First-principles data

Formula	Theory	Remark	Result
surface reaction SiClF(ads) → SiCl(ads) + F(ads) on C49-TiSi2(021) with Si termination (lattice parameters a < c < b)	rev-vdW-DF2	-	F-Si distance in the transition state (breaking bond) 2.06 Å; magnitude of the transition state's imaginary frequency (rigid slab) 197 cm-1; net Bader charge on the adsorbate in the transition state -0.69 e; zero-point correction to the forward barrier -0.04 eV
the reaction SiFI2* → SiI2* + F* on Si-terminated NbSi2(10-12)	rev-vdW-DF2	-	F-Si distance in the transition state (breaking bond) 2.16 Å; magnitude of the transition state's imaginary frequency (rigid slab) 153 cm-1; net Bader charge on the adsorbate in the transition state -0.83 e; zero-point correction to the forward barrier -0.03 eV
SiCl2F(a) → SiCl2(a) + F(a) on the Si-terminated (112) face of the tetragonal polymorph of MoSi2	rev-vdW-DF2	the saddle has no imaginary mode on a rigid slab	F-Si distance in the transition state (breaking bond) 1.80 Å; net Bader charge on the adsorbate in the transition state -0.54 e; zero-point correction to the forward barrier -0.03 eV
decomposition SiClF2* → SiClF* + F* over MnP-structured RhSi (011), Si termination, axes b < a < c	rev-vdW-DF2	-	F-Si distance in the transition state (breaking bond) 2.00 Å; magnitude of the transition state's imaginary frequency (rigid slab) 68 cm-1; net Bader charge on the adsorbate in the transition state -0.35 e; zero-point correction to the forward barrier -0.03 eV
SiFI* → SiI* + F* step on the Si-terminated PtSi(011) slab (axes b < a < c)	rev-vdW-DF2	-	F-Si distance in the transition state (breaking bond) 1.87 Å; magnitude of the transition state's imaginary frequency (rigid slab) 7 cm-1; net Bader charge on the adsorbate in the transition state 0.20 e; zero-point correction to the forward barrier -0.02 eV
the reaction SiH2F* → SiH2* + F* on Si-terminated TaSi2(10-12)	rev-vdW-DF2	the surface itself rearranges	F-Si distance in the transition state (breaking bond) 1.79 Å; magnitude of the transition state's imaginary frequency (rigid slab) 52 cm-1; net Bader charge on the adsorbate in the transition state -0.71 e; zero-point correction to the forward barrier -0.02 eV
dissociation of adsorbed SiHF2 into adsorbed SiHF and F on Mo(321)	rev-vdW-DF2	-	F-Si distance in the transition state (breaking bond) 2.35 Å; magnitude of the transition state's imaginary frequency (rigid slab) 161 cm-1; net Bader charge on the adsorbate in the transition state -0.99 e; zero-point correction to the forward barrier -0.04 eV
dissociation of adsorbed SiF3 into adsorbed SiF2 and F on the Ni/Si-terminated NiSi(111) surface	rev-vdW-DF2	-	F-Si distance in the transition state (breaking bond) 2.16 Å; magnitude of the transition state's imaginary frequency (rigid slab) 115 cm-1; net Bader charge on the adsorbate in the transition state -0.57 e; zero-point correction to the forward barrier -0.04 eV
SiClF* ⟶ SiCl* + F* at the Ni-terminated (100) facet of δ-phase Ni2Si (lattice constants b < a < c)	rev-vdW-DF2	-	F-Si distance in the transition state (breaking bond) 2.13 Å; magnitude of the transition state's imaginary frequency (rigid slab) 185 cm-1; net Bader charge on the adsorbate in the transition state -0.25 e; zero-point correction to the forward barrier -0.03 eV
the reaction SiH2F2* → SiH2F* + F* on Ru/Si-terminated CsCl-type RuSi(110)	rev-vdW-DF2	it probably has a faster way to split	F-Si distance in the transition state (breaking bond) 2.49 Å; magnitude of the transition state's imaginary frequency (rigid slab) 92 cm-1; net Bader charge on the adsorbate in the transition state -0.42 e; zero-point correction to the forward barrier -0.06 eV
splitting of chemisorbed SiFI2 into adsorbed SiI2 and a fluorine adatom on Si-terminated NiSi2(111)	rev-vdW-DF2	a reactant or product has no intact minimum	F-Si distance in the transition state (breaking bond) 1.84 Å; magnitude of the transition state's imaginary frequency (rigid slab) 109 cm-1; net Bader charge on the adsorbate in the transition state -0.41 e; zero-point correction to the forward barrier -0.04 eV